Simulation summary

We ran Boltzmann equation in r2SCAN on Cs3KRe2N6 (C2/m) and found that its r2SCAN BTE coherent share of κ_lat at 300 K is 14.35 %, its anisotropy factor κ_lat(max)/κ_lat(min) at T = 300 K from the BTE with the r2SCAN meta-GGA is 3.05, its lattice thermal conductivity along the least conductive direction at 300 K (BTE, r2SCAN) is 0.64 W/mK, its mean phonon Γ/ω at 300 K (r2SCAN BTE) is 3.27 % and its directionally averaged lattice contribution to the thermal conductivity at 300 K (DFT, r2SCAN) is 1.11 W/mK.

When Hf3Ti4GeO16 (P2/c) is calculated with DFT-r2SCAN, the enthalpy of formation is -3.30 eV atom⁻¹.